First-principles data

PBEsol on HSE06 geometries gives iron replacing gallium in α-GaN (charge -1, spin 2, about Cs symmetry, nucleus: Ga with 4 N at 1.90 to 1.97 Å, 3.18 Å from the atom with the most spin) (remark: not a gapped ground state in this method; the isotropic part lacks core polarization) an A_iso(⁶⁹Ga) of 9.44 MHz and an anisotropic part (A∥ − a_iso)/2 of the ⁶⁹Ga hyperfine interaction of 0.80 MHz.

r²SCAN on HSE06 geometries predicts that F on O's site next to a vacancy of Ga in beta-Ga2O3 in C2/m (charge -1, spin 1/2, on the Ga site with 4 O at a mean 1.84 Å and the O site with 3 Ga at a mean 1.91 Å, about Cs symmetry, nucleus: Ga with 4 O at 1.82 to 1.86 Å, 4.28 Å from the atom with the most spin) (remark: the isotropic part lacks core polarization; in a test radical the isotropic part was over 25% off the all-electron value) has an A_iso(⁶⁹Ga) of -5.83 MHz and an anisotropic part (A∥ − a_iso)/2 of the ⁶⁹Ga hyperfine interaction of 0.47 MHz.

PBEsol on HSE06 geometries predicts that a zinc antisite on the gallium site complexed with magnesium replacing zinc in indium gallium zinc oxide (InGaZnO4) in P2/m, no. 10 (Ga and Zn ordered in rows, charge 0, spin 1/2, about C1 symmetry, nucleus: Ga with 5 O at 1.88 to 2.00 Å, 1.94 Å from the atom with the most spin) (remark: the isotropic part lacks core polarization) has an A_iso(⁶⁹Ga) of -46.0 MHz and an anisotropic part (A∥ − a_iso)/2 of the ⁶⁹Ga hyperfine interaction of 0.28 MHz.